Relaxed structures from a DFT study of a free-standing 0.21 nm thick (110) film of OsAl (Pm-3m); 1 atomic layer

They can include metastable forms, forms that only their symmetry keeps from distorting, and reference structures, such as a clean host or a free molecule. Many lattices were held, and may come from another functional.

A film (1 Al and 1 Os atoms), relaxed in PBEsol:
2
Lattice="2.9976 0 0 0 4.2392 0 0 0 15" pbc="T T F"
Al 0 0 7.5
Os 1.499 2.12 7.5

A film (1 Al and 1 Os atoms), relaxed in r2SCAN:
2
Lattice="2.9976 0 0 0 4.2392 0 0 0 15" pbc="T T F"
Al 0 0 7.5
Os 1.499 2.12 7.5

A film (1 Al and 1 Os atoms, net moment 1.6 μB), relaxed in r2SCAN:
2
Lattice="2.9976 0 0 0 4.2392 0 0 0 15" pbc="T T F"
Al 0 0 7.5
Os 1.499 2.12 7.5
